rhombohedral perovskite lanthanum aluminum oxide, Ga replacing La, with the pure elements as reservoirs by rev-vdW-DF2 with HSE06 band edges (remark: not checked against measurements) => E_form (EF at midgap) 6.78 eV, lowest-formation-energy charge state at midgap 0.00 e